Simulation summary

- HfNi₉Si₂ (P4/mmm), neutral V_Si, pure-element reservoirs, 48-atom supercell: r2SCAN+SOC (remark: doubtful: it includes the strain energy of another functional's geometry) defect formation enthalpy ΔH_f 3.5 eV
- Ga5AlN4As2 (Cm), neutral As vacancy (next to 2 Al and 2 Ga), 36-atom cell, from the pure elements: MACE-MPA-0 (machine-learned potential) defect formation enthalpy ΔH_f 0.9 eV
- Y₃InO (P6₃/mmc), neutral Hᵢ, pure-element reservoirs, 30-atom supercell: DFT (LDA) (remark: doubtful: it includes the strain energy of another functional's geometry) defect formation enthalpy ΔH_f -1.2 eV
- Ag2Cu3In (P3m1), neutral Cu vacancy (site 1 of 6), 48-atom cell, from the pure elements: DFT (r2SCAN) (remark: doubtful) defect formation enthalpy ΔH_f 0.4 eV
- HfNb₂WN₄ (P6̄m2), neutral Nᵢ, pure-element reservoirs, 32-atom supercell: hybrid DFT (HSE06) (remark: doubtful: it includes the strain energy of another functional's geometry) defect formation enthalpy ΔH_f 2.6 eV
- Hf₃ZrS₅Te₃ (Pm), neutral V_S (site 2 of 5), pure-element reservoirs, 24-atom supercell: vdW-DF2 (remark: doubtful: it includes the strain energy of another functional's geometry) defect formation enthalpy ΔH_f 4.3 eV
- RhCuZn₆ (Pmm2), neutral V_Rh, pure-element reservoirs, 32-atom supercell: PET-OMat-S (machine-learned potential) defect formation enthalpy ΔH_f 1.6 eV
- Ca₄PAsBr₂ (P2/m), neutral Br_P, pure-element reservoirs, 32-atom supercell: DFT-PBEsol defect formation enthalpy ΔH_f 0.4 eV
- Pd₆CuIn₅ (C2/m), neutral V_In (site 1 of 3), pure-element reservoirs, 24-atom supercell: hybrid DFT (HSE06) (remark: doubtful: it includes the strain energy of another functional's geometry) defect formation enthalpy ΔH_f 1.9 eV
- W₂S₂SeTe (P3m1), neutral V_S (site 2 of 4), pure-element reservoirs, 36-atom supercell: DFT (r2SCAN) (remark: doubtful: it includes the strain energy of another functional's geometry) defect formation enthalpy ΔH_f 3.7 eV
- Zr₂TaNbTe₈ (P3̄m1), neutral Nb_Zr, pure-element reservoirs, 36-atom supercell: DFT (r2SCAN) (remark: doubtful: it includes the strain energy of another functional's geometry) defect formation enthalpy ΔH_f 1.6 eV
- Ba₃Ag₈Ga₃ (P1̄), neutral V_Ag (next to 4 Ag, 5 Ba and 1 Ga), pure-element reservoirs, 28-atom supercell: DFT (r2SCAN) defect formation enthalpy ΔH_f 0.3 eV
- MgRh2NiN (P4/mmm), neutral N vacancy, 30-atom cell, from the pure elements: SOGGA11 (remark: doubtful: it includes the strain energy of another functional's geometry) defect formation enthalpy ΔH_f -0.4 eV
- Ta₂W₂MoRu₅ (P2/m), neutral V_Ta, pure-element reservoirs, 30-atom supercell: r2SCAN+SOC (remark: doubtful: it includes the strain energy of another functional's geometry) defect formation enthalpy ΔH_f 1.8 eV
- Hf₄ZnInC₂ (P6̄m2), neutral Zn_Hf (site 1 of 2), pure-element reservoirs, 32-atom supercell: DFT (r2SCAN) defect formation enthalpy ΔH_f 3.4 eV
- RuRhAl2 (Fm-3m), neutral Al-on-Rh antisite, 32-atom cell, from the pure elements: optB88-vdW (remark: doubtful: it includes the strain energy of another functional's geometry) defect formation enthalpy ΔH_f 1.5 eV
- NbBSe (R-3m), neutral B vacancy, 24-atom cell, from the pure elements: SCAN+rVV10 (remark: doubtful: it includes the strain energy of another functional's geometry) defect formation enthalpy ΔH_f 2.4 eV
- BaSrAg₂Sb₂ (P3̄m1), neutral V_Ag, pure-element reservoirs, 24-atom supercell: hybrid DFT (HSE06) (remark: doubtful: it includes the strain energy of another functional's geometry) defect formation enthalpy ΔH_f 0.9 eV
- Sn2PtS2Se4 (P3m1), neutral Se vacancy (site 2 of 4), 36-atom cell, from the pure elements: rVV10 defect formation enthalpy ΔH_f 1.0 eV
- Be2Hf (P6/mmm), neutral Be vacancy, 36-atom cell, Hf-rich: PET-MAD-S 1.6 (machine-learned potential) defect formation enthalpy ΔH_f 1.3 eV
- V6CrGe (Pm-3), neutral Cr vacancy, 32-atom cell, from the pure elements: TPSS (remark: doubtful: it includes the strain energy of another functional's geometry) defect formation enthalpy ΔH_f 3.0 eV
- Ti₆Rh₇Al₁₆ (Fm3̄m), neutral V_Al (9-fold site), pure-element reservoirs, 29-atom supercell: DFT-PBEsol defect formation enthalpy ΔH_f 2.8 eV
- Ba₄Sn₂Bi₅ (P1̄), neutral V_Sn, pure-element reservoirs, 33-atom supercell: DFT-PBEsol defect formation enthalpy ΔH_f 0.7 eV
- Ba₂Ti₅O₉ (P4/mmm), neutral V_Ti (6-fold site), pure-element reservoirs, 32-atom supercell: SevenNet-l3i5 (machine-learned potential) defect formation enthalpy ΔH_f 6.8 eV
- PtTiNb₂S₈ (P3m1), neutral Pt_S (site 5 of 8), pure-element reservoirs, 36-atom supercell: BEEF-vdW (remark: doubtful: it includes the strain energy of another functional's geometry) defect formation enthalpy ΔH_f 2.0 eV
- SrNiSi₂ (R3m), neutral Hᵢ, pure-element reservoirs, 32-atom supercell: DFT-PBEsol defect formation enthalpy ΔH_f -0.4 eV
- Cs₂Sn₂O₃ (R3̄m), neutral V_Sn, pure-element reservoirs, 28-atom supercell: DFT-PBEsol defect formation enthalpy ΔH_f 3.8 eV
- Sr₂RuAlO₆ (Fm3̄m), neutral V_Sr, pure-element reservoirs, 40-atom supercell: DFT-PBEsol (remark: not the ground state) defect formation enthalpy ΔH_f 6.9 eV
- Mo₂CoNi (P4/mmm), neutral V_Ni, pure-element reservoirs, 32-atom supercell: DFT-PBEsol defect formation enthalpy ΔH_f 2.4 eV
- NaAgF₄ (I4/mcm), neutral Oᵢ, pure-element reservoirs, 24-atom supercell: TM (remark: doubtful: it includes the strain energy of another functional's geometry) defect formation enthalpy ΔH_f 2.0 eV
- Hf2Pt2Se5Te3 (Pm), neutral F interstitial, 24-atom cell, from the pure elements: HSE06+D3(BJ) (remark: doubtful: it includes the strain energy of another functional's geometry) defect formation enthalpy ΔH_f -2.1 eV
- Ca₄Y₃ScTe₈ (R3̄m), neutral Scᵢ, pure-element reservoirs, 32-atom supercell: DFT (r2SCAN) defect formation enthalpy ΔH_f 2.9 eV